We ran transition-state theory on HSE06-D3(BJ)//r²SCAN+rVV10 with a CCSD(T) cluster correction on the reaction O-ZnMe* + NH3 → O-Zn(NH2)* + CH4 (co-reactant's ligand exchange; following O-H* + ZnMe2 → O-ZnMe* + CH4; the grafted Zn is bonded to one O of the surface) on α-cristobalite SiO2(101) with 4.9 single silanols per nm² (1.63 nm² cell) (remark: r2SCAN+rVV10 missed its lab check on barriers) and found that its log10(kf/s⁻¹) at 400 °C starting from the adsorbed pre-reaction complex is 4.3.
When the reaction N-H* + Ni(iPr-amd)2 → N-Ni(iPr-amd)* + HiPr-amd (first ligand exchange; iPr-amd = N,N'-diisopropylacetamidinato) on β-Si3N4 (0001) surface with NH2 and NH densities of 6.0 and 6.0 nm⁻², respectively (1.50 nm² surface cell) is calculated with transition-state theory on HSE06-D3(BJ)//r²SCAN+rVV10 (remark: r2SCAN+rVV10 missed its lab check on barriers; a higher saddle may lie on the way; a spin crossing wasn't calculated; the products lie above the transition state), the lg(k/s⁻¹), adsorbed state → TS, at 100 °C is 7.6, the lg(k/s⁻¹), adsorbed state → TS, at 200 °C is 8.7, the lg(k/s⁻¹), adsorbed state → TS, at 300 °C is 9.5 and the lg(k/s⁻¹), adsorbed state → TS, at 400 °C is 10.1.